Within DD-PBE0, Cl on O's site in amorphous InGaZnO4 (cooled at 3 K/ps) (at an O site originally bonded to Zn at 1.99 Å, In at 2.03 Å, In at 2.05 Å, Fermi level at the conduction band minimum, against ½Cl2 and ½O2) (remark: a learned potential made the glass; not checked against measurements; one site in one model) is found to have a formation energy (charge +1) of 1.70 eV.
MoO(CH₃)Cl₃ on Mo(111) was studied in RPBE//rev-vdW-DF2 (remark: the same calculation in rev-vdW-DF2 missed its lab check; some starts fell apart, so it may be short-lived), where its formation energy (against Mo(s), CH4(g), HCl(g), H2O(g) and H2(g)) equals -3.94 eV.
Ru(CH2CHCHCH) adsorbed on Ru(0001) precovered with 11.8 O per nm² (1.02 nm² cell) was studied in optB88-vdW//rev-vdW-DF2 (remark: the same calculation in rev-vdW-DF2 missed its lab check on clean surfaces), where its formation energy (against Ru(s), CH4(g) and H2(g)) equals 5.41 eV.
CH₂CH on C/Rh(111) at an C precoverage of 4.0 atoms/nm² (cell cross-section 1.01 nm^2) was studied in RPBE//rev-vdW-DF2 (remark: the same calculation in rev-vdW-DF2 missed its lab check on clean surfaces), where its formation energy (against CH4(g) and H2(g)) equals 2.70 eV and its change in adsorption energy from the clean surface (positive if weaker) equals 0.29 eV.
Within rev-vdW-DF2, SiN(C(CH3)(NCH(CH3)2))(CH(CH3)2) adsorbed on Ni-terminated δ-Ni2Si(100) (axes b < a < c) (remark: this method missed its lab check; the surface itself rearranges) is found to have a formation energy (against CH4(g), NH3(g), SiH4(g) and H2(g)) of 4.10 eV.